## Sn<sub>2</sub>GeSi (Ama2, no. 40), (010) facet, 12.1 Å film, hydrogen-capped
HSE06 results
calculated E<sub>gap</sub>: 0.65 eV

## Sr3Al2O6 (I4/mmm), (101) surface, 11.0 Å film
r2SCAN+D4 results
calculated minimum direct band gap: 3.492 eV
expt.: bulk Sr3Al2O6 (Pa-3): band gap 6.3 eV

## BaVNiAs2 (I-4m2), (100) surface, 4.0 Å film
HSE06 results
magnetic moment per atom: 0.20 Bohr magnetons per atom

## Pt8Au (I4/mmm), neutral N interstitial, 27-atom cell
PBEsol results
electronic DOS in a window of about ±0.4 eV centered on the Fermi energy: 1.248 states/eV per atom

## LaPd4In2 (I4/mmm), (101) surface, 13.1 Å film
optB88-vdW results
electronic DOS in a window of about ±0.2 eV centered on the Fermi energy: 0.484 states/eV per atom

## palladium thallium chloride PdTl<sub>2</sub>Cl<sub>6</sub> (Fm-3m, no. 225), (111) facet, 11.2 Å film
rev-vdW-DF2 results
ionization energy: 7.19 eV

## Ni5SnAs2 (Immm)
PET-OMat-S (machine-learned potential) results
softest optical mode frequency at q = 0 (negative if unstable): 84.76 cm^-1

## Ba<sub>2</sub>Ir<sub>3</sub>AgSn<sub>4</sub> intermetallic (C222, no. 21), bismuth incorporated on the tin sublattice (site 1 of 3), 1 in 12
r2SCAN results
lattice constant a: 6.744 Å
b: 6.716 Å
unit-cell edge length c: 10.69 Å
avg. dopant–NN distance (4 neighbors): 2.770 Å
change in average atomic volume: 0.621 %

## hafnium boride HfB<sub>2</sub> (P-3m1, no. 164), sulfur incorporated on the boron sublattice, 1 in 36
HSE06 results
electronic DOS in a window of about ±0.4 eV centered on the Fermi energy: 0.154 states/eV per atom

## BaMgAgGa intermetallic (R3m, no. 160), neutral magnesium-on-silver antisite, 32-atom cell, from the pure elements
PBEsol results
defect formation energy: 0.59 eV

## hafnium titanium vanadium oxide Hf<sub>2</sub>TiVO<sub>8</sub> (Pmmm, no. 47), neutral vanadium-on-hafnium antisite (site 2 of 2), 36-atom cell, from the pure elements
HSE06 results
remark: doubtful: it includes the strain energy of another functional's geometry
defect formation energy: 3.41 eV

## MnP-type PdSi (Pnma, no. 62)
OFR2 results
electronic DOS in a window of about ±0.4 eV centered on the Fermi energy: 0.281 states/eV per atom